Calculated properties

r2SCAN gives AlAu2LaGe (space group P4/nmm, no. 129) a formation energy of -0.8 eV atom⁻¹.

r2SCAN gives ordered Ba0.4Ca0.6AlSi (space group P-6m2, no. 187) a formation energy of -0.5 eV atom⁻¹.

r2SCAN gives Ho2Pd3Al9 (space group Cmcm) a formation energy of -0.7 eV atom⁻¹.

r2SCAN predicts that NaBeAs (space group P4/nmm) has a formation energy of -0.5 eV atom⁻¹.

r2SCAN predicts that ordered In0.75Al0.25N (space group Cm, no. 8) has a formation energy of -0.4 eV atom⁻¹.

r2SCAN predicts that Na2IrO3 (space group C2/m) has a formation energy of -1.4 eV atom⁻¹.

r2SCAN gives AlCdPd2 (space group Fm-3m, no. 225) a formation energy of -0.6 eV atom⁻¹.

r2SCAN predicts that Mn3Fe9Rh (space group P1) has a formation energy of 0.1 eV atom⁻¹.

PBE0 gives Zr7VP16O56 (space group P-1, no. 2) a formation energy of -2.7 eV atom⁻¹.

r2SCAN+rVV10 predicts that ScEr7Na24Br48 (space group P-1, no. 2) has a formation energy of -1.9 eV atom⁻¹.

r2SCAN+rVV10 gives Al2Sc4O (space group I4/mmm, no. 139) a formation energy of -1.2 eV atom⁻¹.

r2SCAN predicts that Ba4AlSi3 (space group Pmm2) has a formation energy of -0.5 eV atom⁻¹.

r2SCAN gives ZrRh3B (space group Pm-3m) a formation energy of -0.8 eV atom⁻¹.

r2SCAN predicts that K3Ta3O12B2 (space group P-62m, no. 189) has a formation energy of -2.9 eV atom⁻¹.

r2SCAN predicts that Ag3SmSe3 (space group R-3, no. 148) has a formation energy of -0.9 eV atom⁻¹.

r2SCAN predicts that Pd3NaO4 (space group Pm-3n, no. 223) has a formation energy of -0.9 eV atom⁻¹.

r2SCAN predicts that La4Bi2O (space group I4/mmm) has a formation energy of -1.6 eV atom⁻¹.

SCAN predicts that Hg2CdTe2S (space group Cmc21) has a formation energy of -0.3 eV atom⁻¹.

HSE06 predicts that RhNi36Zn3O40 (space group P-1, no. 2) has a formation energy of -1.4 eV atom⁻¹.

r2SCAN gives KAu4Sn2 (space group I-4c2) a formation energy of -0.2 eV atom⁻¹.

r2SCAN predicts that CdAlSbTe (space group R3m) has a formation energy of -0.4 eV atom⁻¹.

r2SCAN gives Nb2CF2 (space group P-3m1, no. 164) a formation energy of -1.9 eV atom⁻¹.

r2SCAN+rVV10 predicts that Sc3GeSe2 (space group Fddd) has a formation energy of -1.6 eV atom⁻¹.

r2SCAN+rVV10 predicts that Zn2CaF6 (space group Pbcn, no. 60) has a formation energy of -3.2 eV atom⁻¹.